r2SCAN0 predicts that R-Nb2O5 in C2/m (remark: without LO-TO splitting) has a top optical phonon of 858 cm-1. As measured, it has a highest zone-centre phonon of 995 cm⁻¹ (N, 298 K).

r2SCAN meta-GGA gives MgAl2SiN4 in I-42m, No. 121 (remark: without LO-TO splitting) a top optical phonon of 815 cm-1.

r2SCAN meta-GGA predicts that Ti2Si2O7 in C2/m (remark: without LO-TO splitting) has a top optical phonon of 1184 cm-1.

r2SCANh predicts that La2SnO5 in Pnma (remark: without LO-TO splitting) has a top optical phonon of 713 cm-1.

r2SCANh gives PbSb2O6-type CaSb2O6 (remark: without LO-TO splitting) a top optical phonon of 681 cm-1.

r2SCANh gives CaIn2O4 in Pnma, No. 62 (remark: without LO-TO splitting) a top optical phonon of 670 cm-1.

HSE06 hybrid DFT predicts that PbTi2O6 in C2/m, No. 12 (remark: without LO-TO splitting) has a top optical phonon of 751 cm-1.

r2SCAN+U gives MgNi9O10 in P-1 (remark: without LO-TO splitting) a top optical phonon of 553 cm-1.

r2SCANh predicts that K3B5O8(OH)2 in C2, No. 5 (remark: without LO-TO splitting) has a top optical phonon of 3786 cm-1.

r2SCAN+D4 gives SiSe in Pnma, No. 62 (remark: without LO-TO splitting) a top optical phonon of 350 cm-1.

r2SCAN meta-GGA gives NaAg3O2 in Ibam, No. 72 (remark: without LO-TO splitting) a top optical phonon of 502 cm-1.

r2SCANh predicts that RaCa3Ti4O12 in P4/mmm, No. 123 (remark: without LO-TO splitting) has a top optical phonon of 873 cm-1.

r2SCAN+U predicts that CaCoSi2O6 in C2/c, No. 15 (remark: without LO-TO splitting) has a top optical phonon of 1049 cm-1.

r2SCAN meta-GGA predicts that Ba4Nb2O9 in P-3c1, No. 165 (remark: without LO-TO splitting) has a top optical phonon of 730 cm-1.

HSE06 hybrid DFT predicts that CaThNb2O8 in C2 (remark: without LO-TO splitting) has a top optical phonon of 827 cm-1.

HSEsol predicts that RbNb2PS10 in Pc (remark: without LO-TO splitting) has a top optical phonon of 649 cm-1.